Calculated properties

Formula  Symmetry  System  measured  Functional  Result
TaWN₂  P4/mmm  -  -  GGA-PBEsol  formation enthalpy -0.50 eV per atom
Mg₂CdPAs  P3m1  +1.2% biaxial strain in the (0001) plane  -  GGA-PBE  perpendicular strain ε⊥ along the (0001) normal -0.775 %
PbHfO3  Amm2  +2.4% biaxial strain in the (100) plane  -  r²SCAN  unit-cell parameter a 4.046 Å; b-axis length 5.968 Å; unit cell dimension c 6.067 Å; calculated density 9.832 g cm⁻³; average nearest-neighbor distance 2.098 Å; min. O–1NN distance 2.022 Å
rock-salt PbSe  -  -  smallest direct gap = 0.29 eV (rocksalt, 300 K)  PBE+rVV10L  computed lowest direct bandgap 0.325 eV